| compound | space group | system | theory | remark | surface energy γ [J/m2] |
|---|---|---|---|---|---|
| Mo2RuNi | I4/mmm | (100) surface, 3.8 Å film | rMS-RPBEl | doubtful: it includes the strain energy of another functional's geometry | 2.8 |
| WNi2 (10-10) | P6/mmm | 14.0 Å film | HSE06 | doubtful: it includes the strain energy of another functional's geometry | 2.7 |